Computed values

We ran rev-vdW-DF2 on hexagonal MoSeTe (P-6m2, #187) (-1.2% (0001) biaxial strain) and found that its (0001) out-of-plane strain is 0.594 %. When trigonal Ti3Sr2BaO9 (P-3m1, #164) (-2% (0001) biaxial strain) is calculated with DFT-PBE, the (0001) out-of-plane strain is 1.216 %. We ran DFT-PBEsol on hexagonal CoMnGe (P63/mmc, #194) (+2% (0001) biaxial strain) and found that its (0001) out-of-plane strain is -0.931 %. When hexagonal MoN (P63/mmc, #194) (-1% (0001) biaxial strain) is calculated with DFT-PBE, the (0001) out-of-plane strain is 0.516 %.